rock-salt MgTe, uniaxial strain ε = +1% along [001]; TPSS; theoretical band gap: 0.61 eV; vs observed: unstrained MgTe (phase not stated): band gap 3.6 eV
LiNaBi2Te4 in P2/m; GW (G0W0 from r²SCAN); theoretical band gap: 1.69 eV
Sn2SSe3 in P-1; r²SCAN+D3(BJ); theoretical band gap: 0.73 eV
AlCl2Br in C2/m; TPSSh; theoretical band gap: 5.83 eV
Ba2Ni2Sn in C2/c; HISS; theoretical band gap: 0.00 eV
CoN2 in P2_1/c, fixed IrN2 cell; DFT-PBEsol; theoretical band gap: 0.00 eV
C4H6S in C2/c; HSE06+D3(BJ); theoretical band gap: 3.10 eV
Co2MnB4 in Immm, AFM ↑↓↑↓; DFT-r2SCAN; theoretical band gap: 0.00 eV
Al6ScMg in P4/mmm, biaxially strained by +1% in the (001) plane; rev-vdW-DF2; theoretical band gap: 0.00 eV
WRu3O8 in C2/m, at 5 GPa; DFT-PBEsol; theoretical band gap: 0.00 eV
Y2Zn2In in P4/mbm; DFT-HSE06; theoretical band gap: 0.00 eV
bcc Ta, sheared by +3.38% between the [001] and [110] axes; DFT (LDA); theoretical band gap: 0.00 eV; vs observed: unstrained Ta (Im-3m): band gap 0 eV (a metal, no gap)
chalcopyrite AgGaSe2 in I-42d, at 4 GPa; GLLB-SC; theoretical band gap: 1.32 eV; vs observed: AgGaSe2 (I-42d) at ambient pressure: band gap 1.83 eV
Au2SrGeO4 in I222, uniaxial strain ε = -2% along [010]; revPBE0; theoretical band gap: 2.06 eV
Fe3MnP4 in Pmm2; DFT-r2SCAN; theoretical band gap: 0.00 eV
AgRb5O2S in P4/mmm; DFT-HSE06; theoretical band gap: 2.54 eV